When the reaction C2H3O2* → C2H2O + HO* at a full inhibitor layer of acetic acid (bound by AcOH → C2H3O2* + ½ H2; 7.2 per nm²) on clean Pt(111) surface (1.67 nm² cell) is calculated with transition-state theory on rev-vdW-DF2//r2SCAN+rVV10 (remark: r2SCAN+rVV10 missed its lab check on layers' densities and losses; a higher saddle may lie on the way; faster ways of decomposing weren't searched; other bonds change too; the product can fall back, so it assumes a further step that takes 1 s; the products may lie far above their lowest places; the saddle may be that of another motion; with estimated vibrations), the common logarithm of the net per-site reaction rate in s⁻¹ at 150 °C, competition from other reactions ignored is -25.0, the common logarithm of the net per-site reaction rate in s⁻¹ at 250 °C, competition from other reactions ignored is -17.9, the common logarithm of the net per-site reaction rate in s⁻¹ at 350 °C, competition from other reactions ignored is -14.8 and the common logarithm of the net per-site reaction rate in s⁻¹ at 450 °C, competition from other reactions ignored is -12.7.
When the reaction Ru(tmm)(CO)3 → Ru(tmm)(CO)2* + CO (Ru(tmm)(CO)3 = tricarbonyl(trimethylenemethane)ruthenium) at a full inhibitor layer of butanethiol (bound by BuSH + OH* → C4H9S* + H2O; 4.1 per nm²) on amorphous MoO₃ with 4.1 OH/nm² (model of the native oxide on Mo) (1.46 nm² cell, gas at 10 Pa) is calculated with transition-state theory on optB88-vdW//r2SCAN+rVV10 (remark: not checked against measurements; an unconfirmed saddle; one patch of a glass that a learned potential made; the separated products may be too high; with estimated vibrations), the common logarithm of the net per-site reaction rate in s⁻¹ at 150 °C, competition from other reactions ignored is -20.6, the common logarithm of the net per-site reaction rate in s⁻¹ at 250 °C, competition from other reactions ignored is -16.6 and the common logarithm of the net per-site reaction rate in s⁻¹ at 350 °C, competition from other reactions ignored is -13.8.
When dicarbonyl(cyclopentadienyl)(ethyl)ruthenium adsorbed on a full inhibitor layer of acetic acid (bound by AcOH + OH* → C2H3O2* + H2O; 3.4 per nm²) on amorphous SiO₂ surface with an OH density of 4.1 nm⁻² (1.45 nm² cell) is calculated with r2SCAN+rVV10 (remark: not checked against measurements; one patch of a glass that a learned potential made; the slab has a lower form), the ΔE_ads for the molecularly adsorbed state (negative = stable) is -0.73 eV.
We ran optB88-vdW//r2SCAN+rVV10 on the reaction Hf(NMe2)4 → C8H23HfN4* + H* (by C-H scission; Hf(NMe2)4 = tetrakis(dimethylamido)hafnium) at a full inhibitor layer of butanethiol (bound by BuSH → C4H9S* + ½ H2; 6.1 per nm²), less one molecule per cell, on clean W(110) surface (1.48 nm² cell) (remark: not checked against measurements; a higher saddle may lie on the way; an unconfirmed saddle; the reference layer relaxed to a lower form) and found that its apparent activation energy relative to the separated reactants is 2.03 eV, its surface reaction barrier starting from the adsorbed state is 2.90 eV and its ΔE‡ shift of the TS level by the inhibitor (inhibited − uninhibited, best site on each) is 4.95 eV.
When the reaction O-H* + Ru(dmbd)(CO)3 → O-Ru(CO)3(dmbd·H)* (Ru(dmbd)(CO)3 = tricarbonyl(2,3-dimethylbutadiene)ruthenium) on hydroxylated monoclinic HfO2(-111), with 2.3 terminal OH and 2.3 bridging OH per nm² (1.31 nm² cell) is calculated with rev-vdW-DF2//r2SCAN+rVV10 (remark: r2SCAN+rVV10 missed its lab check on barriers; a lower path may exist), the surface reaction barrier starting from the adsorbed state is 1.75 eV and the apparent activation energy relative to the separated reactants is 0.94 eV.
We ran transition-state theory on optB88-vdW//r2SCAN+rVV10 on the reaction [C7H8N]* + Ru(tmm)(CO)3 → [C7H8N]Ru(tmm)(CO)2* + CO (Ru(tmm)(CO)3 = tricarbonyl(trimethylenemethane)ruthenium) at a full inhibitor layer of p-toluidine (bound by toluidine → C7H8N* + ½ H2; 1.9 per nm²) on clean Ru(0001) surface (1.57 nm² cell, gas at 10 Pa) (remark: not checked against measurements; an unconfirmed saddle; with estimated vibrations) and found that its log10 k_fwd (k_fwd in s⁻¹, adsorbed reactant) at 250 °C is -0.8.
When the reaction Hf(NEtMe)4 → C12H31HfN4* + H* (by C-H scission, on the surface's metal atoms; Hf(NEtMe)4 = tetrakis(ethylmethylamido)hafnium) on Mo(110), with half a layer of O in threefold hollows (2×1) (1.12 nm² cell) is calculated with RPBE//r2SCAN+rVV10 (remark: not checked against measurements; other bonds change too), the reaction energy from the separated reactants to the adsorbed products is 1.38 eV.
We ran rev-vdW-DF2//r2SCAN+rVV10 on the reaction Cl* + Hf(NEtMe)4 → NEtMe* + HfCl(NEtMe)3 (Hf(NEtMe)4 = tetrakis(ethylmethylamido)hafnium) on β-Si₃N₄(0001) covered with Cl (6.0 nm⁻²) and NH (6.0 nm⁻²) (1.50 nm² cell) (remark: not checked against measurements) and found that its reaction energy from the separated reactants to the adsorbed products is -1.36 eV, its reaction energy including product desorption, relative to the separated reactants is -0.78 eV and its desorption energy of the gaseous by-product is 0.58 eV.
When the reaction Ru(PhEt)(Et-chd) → Ru(Et-chd)* + PhEt* (Ru(PhEt)(Et-chd) = (1-ethyl-1,4-cyclohexadiene)(ethylbenzene)ruthenium) on clean Cu(111) surface (1.48 nm² cell) is calculated with r2SCAN+rVV10 (remark: not checked against measurements), the reaction energy from the separated reactants to the adsorbed products is -1.65 eV.
We ran optB88-vdW//r2SCAN+rVV10 on the reaction MoO2Cl2 → MoO2Cl* + Cl* on H-terminated Co(0001) with one H atom in every fcc hollow (0.84 nm² cell) (remark: r2SCAN+rVV10 missed its lab check on barriers; an unconfirmed saddle) and found that its surface reaction barrier starting from the adsorbed state is 1.51 eV and its apparent activation energy relative to the separated reactants is 1.00 eV.
When bis(ethylbenzene)molybdenum adsorbed on amorphous InGaZnO4 with 6.9 OH per nm² (1.16 nm² cell, gas at 10 Pa) is calculated with transition-state theory on r2SCAN+rVV10 (remark: not checked against measurements; an electron probably moves on adsorption; one patch of a glass that a learned potential made; the slab has a lower form), the log10(equilibrium coverage) of the molecularly adsorbed species at 250 °C, as a fraction of sites and with reactions neglected is -2.3.
We ran transition-state theory on HSE06-D3(BJ)//r2SCAN+rVV10 on the reaction O-H* + HfCp(NMe2)3 → O-Hf(NMe2)3* + CpH (HfCp(NMe2)3 = (cyclopentadienyl)tris(dimethylamido)hafnium) on w-CoO(0001) with a bridging OH density of 5.7 × 10¹⁴ cm⁻² (Co native oxide model) (1.40 nm² cell, gas at 10 Pa) (remark: r2SCAN+rVV10 missed its lab check on sticking probabilities; a higher saddle may lie on the way; a lower path may exist; includes a rearrangement of the surface; with estimated vibrations) and found that its log10 k_fwd (k_fwd in s⁻¹, adsorbed reactant) at 250 °C is 3.8.
We ran optB88-vdW//r2SCAN+rVV10 on the reaction Ru(tmm)(CO)3 → Ru(tmm)(CO)2* + CO* (Ru(tmm)(CO)3 = tricarbonyl(trimethylenemethane)ruthenium) at a full inhibitor layer of 1,2-ethanedithiol (bound by ethanedithiol → C2H5S2* + ½ H2; 3.4 per nm²), less one molecule per cell, on pristine (100) surface of TiN (1.78 nm² cell) (remark: not checked against measurements; other bonds change too; the reference layer relaxed to a lower form) and found that its reaction energy from the separated reactants to the adsorbed products is 0.14 eV.
We ran transition-state theory on rev-vdW-DF2//r2SCAN+rVV10 on bis(ethylcyclopentadienyl)ruthenium adsorbed on a full inhibitor layer of aniline (bound by aniline → aniline*; 1.3 per nm²) on clean Ir(111) surface (1.59 nm² cell, gas at 10 Pa) (remark: not checked against measurements; with estimated vibrations) and found that its log10(equilibrium coverage) of the molecularly adsorbed species at 250 °C, as a fraction of sites and with reactions neglected is -4.4.
We ran transition-state theory on ωB97M-V//r2SCAN+rVV10 on H2 adsorbed on hydroxylated monoclinic ZrO2(-111), with 4.5 bridging OH per nm², carrying the product of Ru(chd)(CO)3 → Ru(chd)(CO)2* + CO (1.33 nm² cell, gas at 10 Pa) (remark: not checked against measurements) and found that its log10(equilibrium coverage) of the molecularly adsorbed species at 250 °C, as a fraction of sites and with reactions neglected is -7.6.
When the reaction MoCl5 → MoCl4* + Cl* at a full inhibitor layer of ethanol (bound by EtOH + OH* → C2H5O* + H2O; 3.4 per nm²), less one molecule per cell, on a-WO₃ surface (4.1 OH nm⁻²) representing the native oxide of tungsten (1.46 nm² cell, gas at 10 Pa) is calculated with transition-state theory on optB88-vdW//r2SCAN+rVV10 (remark: not checked against measurements; a lower path may exist; one patch of a glass that a learned potential made; the top may be a constrained point on the way into the layer; with estimated vibrations), the log10 k_fwd (k_fwd in s⁻¹, adsorbed reactant) at 400 °C is 9.9.
We ran transition-state theory on optB88-vdW//r2SCAN+rVV10 on the reaction Si-H* + Hf(OtBu)4 → Si-OtBu* + HfH(OtBu)3 (Hf(OtBu)4 = tetrakis(tert-butoxo)hafnium) on 4H-SiC(0001), with one H on each top Si atom (1.56 nm² cell, gas at 10 Pa) (remark: r2SCAN+rVV10 missed its lab check on sticking probabilities; a lower path may exist; on the hexagonally stacked one of this polytype's two terraces; with estimated vibrations) and found that its common logarithm of the net per-site reaction rate in s⁻¹ at 150 °C, competition from other reactions ignored is -29.9, its common logarithm of the net per-site reaction rate in s⁻¹ at 250 °C, competition from other reactions ignored is -25.4, its common logarithm of the net per-site reaction rate in s⁻¹ at 350 °C, competition from other reactions ignored is -22.3 and its common logarithm of the net per-site reaction rate in s⁻¹ at 450 °C, competition from other reactions ignored is -20.1.
We ran transition-state theory on optB88-vdW//r2SCAN+rVV10 on H2 adsorbed on Cu2O(100) with 5.6 bridging OH per nm² (a model of copper's native oxide), carrying the product of O-H* + Ru(dmpd)2 → O-Ru(dmpd)* + Hdmpd (1.43 nm² cell, gas at 10 Pa) (remark: not checked against measurements; a bond of the adsorbed molecule is much longer than in the gas; the precursor's own reaction is doubtful; the reference surface relaxed to a lower form) and found that its log10(equilibrium coverage) of the molecularly adsorbed species at 250 °C, as a fraction of sites and with reactions neglected is -10.6.
We ran HSE06-D3(BJ)//r2SCAN+rVV10 on tricarbonyl(trimethylenemethane)ruthenium adsorbed on a full inhibitor layer of aniline (bound by aniline → aniline*; 0.9 per nm²) on F-terminated amorphous Al₂O₃ (7.2 F nm⁻²) (1.11 nm² cell) (remark: not checked against measurements; one patch of a glass that a learned potential made; the slab has a lower form) and found that its ΔE_ads for the molecularly adsorbed state (negative = stable) is -0.73 eV.